Computed values

Within HSE06@PBE, the (10-10) surface of wurtzite AlN (film 8.1 angstroms in thickness) is found to have an EA of 2.8 eV. Experiment gives AlN (wurtzite, P63mc) an electron affinity of 1.9 eV (298 K).
The (11-20) surface of Ti3NbAl2C2 (P3m1) (4.6 Å film) was studied in DFT (PBE), where its average nearest-neighbor distance equals 2.223 Å, its height difference between the highest and lowest nuclei in the film equals 3.005 Å and its smallest interatomic separation equals 2.013 Å.
Within DFT (LDA), a neutral H interstitial in Al2AsSb (R3m) (28-atom cell, from the pure elements) (remark: doubtful: it includes the strain energy of another functional's geometry) is found to have an energy of formation of 0.9 eV.
Within rev-vdW-DF2, a Si substitutional in rhombohedral graphite (C) (1/32 substitution) is found to have a length of lattice vector a of 2.500 Å, a cell length c of 10.18 Å, a ⟨dNN⟩ (dopant site, 3-fold coordination) of 1.709 Å and a ΔV_atom/V_atom of 5.566 %.
Within SevenNet-l3i5 (machine-learned potential), the (010) surface of Ir3O8Ru (Cmmm) (film 9.5 angstroms in thickness) is found to have a surface energy per unit area of 1.4 J/m².
Ge2PtZr (Pmn21) was studied in PET-OMat-S (machine-learned potential), where its B0 equals 114 GPa.
Br substituting for Te (site 3 of 3) in Rb2TeS (P3) (1 in 9) was studied in PET-OMat-S (machine-learned potential), where its energy of substitution equals -1.6 eV.
Within SevenNet-0 (machine-learned potential), Cu3Zn2Zr (P-3m1) is found to have a volume of 15 Å^3/atom.